First-principles data

PET-OMat-S (machine-learned potential) run on indium iron oxide (InFeO3) in Pm-3m finished: softest optical mode frequency at q = 0 (negative if unstable) = -162.6 cm⁻¹